Calculated properties

With r2SCAN, we obtain for a silicon interstitial defect in corundum-type gallium oxide a nearest-neighbour Si–O distance, charge state +4 of 1.79 angstrom and a nearest-neighbour Si–O distance, charge state +2 of 1.65 angstrom. With r2SCAN, we obtain for silicon substituting for oxygen in YAG (YAG) [Ia-3d, no. 230] a nearest-neighbour Si–O distance, charge state +6 of 1.64 angstrom, a Si dopant offset from the lattice site at q = +6 of 2.40 angstrom, a nearest-neighbour Si–O distance, charge state +4 of 1.69 angstrom, a Si dopant offset from the lattice site at q = +4 of 1.58 angstrom, a nearest-neighbour Si–O distance, charge state +2 of 1.71 angstrom and a Si dopant offset from the lattice site at q = +2 of 1.33 angstrom.